DFT results

The (010) surface of Ag5SnSe6 (space group C2/m) (5.8 Å film) was studied in DFT (PBEsol), where its specific surface energy equals 0.53 J m⁻².

Within r2SCAN+D3(BJ)-ATM, the (010) surface of K2HOBr (space group P21/m) (8.4 Å film) is found to have a specific surface energy of 0.35 J m⁻².

A (0001)-oriented surface of rhombohedral intermetallic Mg2In3 (space group #166) (d_slab = 12.2 Å) was studied in HSE06 hybrid DFT (remark: doubtful: it includes the strain energy of another functional's geometry), where its specific surface energy equals 0.53 J m⁻².

A (100)-oriented surface of orthorhombic intermetallic Sr2Ga3 (space group #43) (d_slab = 15.6 Å) was studied in SG4 (remark: doubtful: it includes the strain energy of another functional's geometry), where its specific surface energy equals 0.79 J m⁻².

Within PET-OMAD-S+D3(BJ) (machine-learned potential), the (010) surface of In2GaP2As (space group Cm) (8.2 Å film) is found to have a specific surface energy of 0.92 J m⁻².

Within PET-OMat-S (machine-learned potential), the (100) surface of KFeAgF6 (space group C2) (5.9 Å film) is found to have a specific surface energy of 0.31 J m⁻².

A (11-20)-oriented surface of rhombohedral iridium trifluoride (space group #167) (d_slab = 9.9 Å) was studied in HSE06 hybrid DFT, where its specific surface energy equals 1.30 J m⁻².

Within HSE12s, a (0001)-oriented surface of rhombohedral intermetallic V4Mo (space group #166) (d_slab = 8.7 Å) (remark: doubtful: it includes the strain energy of another functional's geometry) is found to have a specific surface energy of 3.10 J m⁻².

A (100)-oriented surface of orthorhombic potassium aurate (space group #63) (d_slab = 4.3 Å) was studied in r2SCAN meta-GGA, where its specific surface energy equals 0.20 J m⁻².

A (100)-oriented surface of monoclinic HfSnSe2Te2 (space group #12) (d_slab = 12.4 Å) was studied in MACE-MPA-0 (machine-learned potential), where its specific surface energy equals 0.01 J m⁻².

A (11-20)-oriented surface of trigonal sodium lithium beryllium arsenide (NaLiBe2As2) (space group #164) (d_slab = 5.7 Å) was studied in DFT (PBEsol), where its specific surface energy equals 0.80 J m⁻².

A (001)-oriented surface of tetragonal palladium arsenide (Pd4As) (space group #114) (d_slab = 5.7 Å) was studied in r2SCAN+SOC (remark: doubtful: it includes the strain energy of another functional's geometry), where its specific surface energy equals 1.51 J m⁻².

The (001) surface of MgSi2O5 (space group Cmcm) (9.6 Å film) was studied in HSE12s (remark: doubtful: it includes the strain energy of another functional's geometry), where its specific surface energy equals 0.92 J m⁻².

Within HSE06 hybrid DFT, a (10-10)-oriented surface of trigonal intermetallic Mg4Rh2Ag3 (space group #164) (d_slab = 7.7 Å) (remark: doubtful: it includes the strain energy of another functional's geometry) is found to have a specific surface energy of 1.40 J m⁻².

Within DFT (PBEsol), a (100)-oriented surface of monoclinic potassium cadmium chloride (K2CdCl4) (space group #12) (d_slab = 11.5 Å) is found to have a specific surface energy of 0.19 J m⁻².

A (100)-oriented surface of triclinic ScSeS (space group #2) (d_slab = 11.2 Å) was studied in HISS (remark: doubtful: it includes the strain energy of another functional's geometry), where its specific surface energy equals 0.74 J m⁻².

A (010)-oriented surface of orthorhombic intermetallic Sc6Au5Ga (space group #65) (d_slab = 14.3 Å) was studied in DFT (PBEsol), where its specific surface energy equals 1.21 J m⁻².

Within r2SCAN meta-GGA, a (100)-oriented surface of tetragonal intermetallic ThZn4 (space group #139) (d_slab = 8.4 Å) is found to have a specific surface energy of 1.45 J m⁻².

Within HSE06 hybrid DFT, the (010) surface of Rb2PdO2 (space group Cmc21) (16.8 Å film) is found to have a specific surface energy of 0.57 J m⁻².

Within MACE-MPA-0 (machine-learned potential), the (110) surface of NbRu3Co2Al4 (space group P4mm) (6.4 Å film) is found to have a specific surface energy of 2.01 J m⁻².

Within HISS, a (100)-oriented surface of monoclinic AcHO2 (space group #4) (d_slab = 12.7 Å) (remark: doubtful: it includes the strain energy of another functional's geometry) is found to have a specific surface energy of 0.52 J m⁻².

A (100)-oriented surface of monoclinic intermetallic Ta2PtPd4 (space group #12) (d_slab = 13.3 Å) was studied in r2SCAN+rVV10+SOC (remark: doubtful: it includes the strain energy of another functional's geometry), where its specific surface energy equals 2.60 J m⁻².

A (110)-oriented surface of cubic ruthenium cobalt gallium germanide (RuCoGaGe) (space group #216) (d_slab = 4.2 Å) was studied in HSEsol (remark: doubtful: it includes the strain energy of another functional's geometry), where its specific surface energy equals 1.29 J m⁻².

Within r2SCAN meta-GGA, a (111)-oriented surface of cubic intermetallic SrTl3 (space group #221) (d_slab = 14.1 Å) is found to have a specific surface energy of 0.42 J m⁻².